{"compound": "MgZn3S2Se2", "space_group": "P3m1", "system": "-2.25% uniaxial strain along [0001]", "method": "MACE-MPA-0 (machine-learned potential)", "lowest optical phonon at the zone centre (negative if imaginary) [cm⁻¹]": 43.45}